First-principles data

At the bond-order (force field) level, Cd4TeSe3 [P-43m] shows a highest phonon frequency at q = 0 for the cell used in the calculation of 223.2 cm⁻¹ and an excess enthalpy over a mechanical mixture of F-43m CdSe and F-43m CdTe of 4.681 meV per atom.
At the rVV10 level, Cd2Pb4O4Br3Cl [P1] shows a highest phonon frequency at q = 0 for the cell used in the calculation of 451.9 cm⁻¹ and an excess enthalpy over a mechanical mixture of C2/m Pb2CdO2Cl2 and C2/m Pb2CdO2Br2 of 1.641 meV per atom.
According to PET-MAD-S 1.6 (machine-learned potential), Al2Nb3TaMo2C6 [Pm] has a highest phonon frequency at q = 0 for the cell used in the calculation of 746.5 cm⁻¹ and an excess enthalpy over a mechanical mixture of R3m MoNb2AlC3 and R3m MoTa2AlC3 of -2.416 meV per atom.
At the MACE-MPA-0 (machine-learned potential) level, Bi4Ca4O8IBrCl2 [Cm] shows a highest phonon frequency at q = 0 for the cell used in the calculation of 548.0 cm⁻¹.
According to MACE-MPA-0 (machine-learned potential), AuCuMg8O10 [P4/m] has a highest phonon frequency at q = 0 for the cell used in the calculation of 525.5 cm⁻¹.
At the PET-OMAD-S (machine-learned potential) level, Cu2K2SiC3 [I4mm] shows a highest phonon frequency at q = 0 for the cell used in the calculation of 1934 cm⁻¹ and an excess enthalpy over a mechanical mixture of P4/mmm KCuC2 and P4/mmm KCuSi2 of 137.5 meV per atom.
At the SevenNet-0+D3(BJ) (machine-learned potential) level, Sn2Zn3SiO9 [C2] shows a highest phonon frequency at q = 0 for the cell used in the calculation of 927.1 cm⁻¹ and an excess enthalpy over a mechanical mixture of Amm2 ZnSiO3 and Amm2 ZnSnO3 of -3.456 meV per atom.
According to SevenNet-0 (machine-learned potential), Y3LaTe4O4 [C2] has a highest phonon frequency at q = 0 for the cell used in the calculation of 461.0 cm⁻¹ and an excess enthalpy over a mechanical mixture of Cmce LaTeO and Cmce YTeO of 11.44 meV per atom.
At the DFT-PBEsol level, Mg2SeS [P4/mmm] shows a highest phonon frequency at q = 0 for the cell used in the calculation of 264.9 cm⁻¹ and an excess enthalpy over a mechanical mixture of Fm-3m MgSe and Fm-3m MgS of 21.89 meV per atom.
At the SevenNet-0 (machine-learned potential) level, KLaYMnO5 [Imm2] shows a highest phonon frequency at q = 0 for the cell used in the calculation of 516.7 cm⁻¹.
At the SevenNet-l3i5 (machine-learned potential) level, Ta2Pb2O7 [C2/m] shows a highest phonon frequency at q = 0 for the cell used in the calculation of 820.8 cm⁻¹.
At the DFT-PBEsol level, Rh6CaBaGe4 [P6/mmm] shows a highest phonon frequency at q = 0 for the cell used in the calculation of 311.4 cm⁻¹.
According to DFT-PBEsol, AlNaSe2 [I-42d] has a highest phonon frequency at q = 0 for the cell used in the calculation of 377.5 cm⁻¹.
According to MACE-MPA-0 (machine-learned potential), Nb9TaZr [Cm] has a highest phonon frequency at q = 0 for the cell used in the calculation of 185.8 cm⁻¹ and an excess enthalpy over a mechanical mixture of C2/m Ta2Nb9 and C2/m Zr2Nb9 of 5.928 meV per atom.
According to MACE-MPA-0 (machine-learned potential), Sn3Pb3TeSe5 [Cm] has a highest phonon frequency at q = 0 for the cell used in the calculation of 158.7 cm⁻¹ and an excess enthalpy over a mechanical mixture of P-3m1 PbSnTe2 and P-3m1 PbSnSe2 of 4.484 meV per atom.
According to DFT-r2SCAN, Ti2N2S [Cmc21] has a highest phonon frequency at q = 0 for the cell used in the calculation of 787.5 cm⁻¹.